First-principles data

crystal & system & functional & remark & stable charge state across the a-InGaZn4O7 band gap [e] \\
\hline
an O vacancy near the interface of amorphous HfO2 on amorphous InGaZn4O7 & 5.1 Å into the amorphous InGaZn4O7 from interface 2, at a site bonded to 2 Ga + 2 Zn & HSE06 & one site in one model; shallow levels aren't counted; the defect moves or rebonds away from this site; a lower structure may be missing & 2 \\